Calculated properties

formula & case & method & remark & core-level Co 2p3/2 binding energy (from the Fermi level, calibrated to one measured line) [eV] \\
\hline
bare Co(0001) & surface Co atom (bonded to 9 Co, and to F of the adsorbate; level with the adsorbate-free surface's top heavy atom; one of 6 alike) beside reacted SF4 (split into F2S (on Co) and 2 × F (on Co)), coverage 1.19 per nm² & RPBE ΔSCF on r2SCAN+rVV10 geometries & its lab check passed, but had no case like this; its calibration, in a metal, may not carry over; other products may be lower; about the mean of a spin-split line & 778.14 \\